Silicon substituting for oxygen (SiO) in monoclinic HfO₂ (space group P2₁/c) (Wyckoff position 4e, coordinated by 3 Hf and 1 O at an average distance of 2.19 Å) was studied in HSE06 (remark: an unsure finite-size correction; the host's gap may be too narrow), where its transition level above valence band (+6/+4) equals 2.64 eV and its transition level below conduction band (+6/+4) equals 3.04 eV.